Simulation summary

sapphire (Al2O3), vacancy-N pair (V_Al–N_O), in its lowest form at each charge by DD-r2SCAN (remark: the supercell may bias an open shell's anisotropy; not checked against measurements) => lowest principal value of the force dipole tensor at defect charge q = -1, Fermi level at the top of the valence band (positive when it dilates the crystal) -3.7 eV, middle principal elastic dipole moment at charge -1, Fermi level at VBM (sign convention: positive expands the crystal) 7.3 eV, maximum eigenvalue of the elastic dipole tensor Pij for q = -1 and EF = E_VBM (positive = expansive) 16.6 eV
aqueous-phase reaction between H2O and Ti(OH)3(OTiF3) forming TiF3(OH) and Ti(OH)4, undissociated molecules at 1 mol/L in pure water, no explicit solvent by ωB97M-V/SMD//B3LYP-D4 (remark: checked against only a few measurements) => free energy of reaction ΔGr (T = 25 °C) 13.9 kJ mol⁻¹, electronic energy of reaction 42.5 kJ mol⁻¹
wurtzite GaN with Sc on 16.7% of the cation sites, (0001) film at +2% biaxial strain, one quasi-random Ga40Sc8N48 cell, uniform polarization reversal through the layered hexagonal structure by r2SCAN+rVV10 (remark: not checked against measurements) => ferroelectric switching energy barrier 346.0 meV per formula unit, end-point energy difference of the switching path (final minus initial) at fixed dopant arrangement 0.1 meV per formula unit
quartz (SiO2) (P3221), C-Al pair (C_Si–Al_Si), charge 0, spin 1/2, about C1 symmetry, nucleus: O with 2 Si at 1.61 to 1.62 Å, 2.53 Å from the atom with the most spin by DFT-HSE06 => p-orbital spin population in the atom's PAW sphere 0.037 electrons
AlN, O-Ga pair (O_N–Ga_Al), in its lowest form at each charge by DFT-r2SCAN (remark: not checked against measurements) => E(+/−) - E_VBM 3.98 eV, pressure coefficient of the (+1/-1) charge transition level with respect to the valence band edge 16 meV/GPa, pressure dependence of the (+1/-1) level depth below EC, d(EC − ET)/dP 26 meV/GPa
vapor-phase ligand metathesis of MoOCl3 with AlH(CH3)2 giving MoH(O)Cl2 and Al(CH3)2Cl by ωB97X-D3(BJ) => d(Mo–H) of the new bond in the first product 1.66 Å, Mayer bond order of the new Mo-H bond in the first product 0.95, Hirshfeld charge of Mo in the first product 0.72 e, new Al–Cl bond length in the second product 2.11 Å, MBO of the newly formed Al–Cl bond in product 2 1.14, charge on the aluminum centre in the second product by Hirshfeld partitioning 0.58 e
reaction of Ti(C6H6)2(g) with 2 SiCl4(g) and 4 H2(g) to give TiSi2(s), 2 C6H6(g) and 8 HCl(g) by ωB97M(2) with measured sublimation enthalpies and rev-vdW-DF2's formation energy of the solid (remark: the same calculation in ωB97M-V missed its lab check) => ΔHr at 298 K 4.19 eV
amorphous Ta2O5 network, one Ar atom, at one cell's lowest site, centred 2.35 Å from the nearest atom of the undisturbed glass, closest contact Ar to O 2.63 Å by rev-vdW-DF2 on r2SCAN+rVV10 geometries (remark: not checked against measurements; a learned potential made the glass) => energy of solution from the gas phase (negative if energetically favourable) 0.79 eV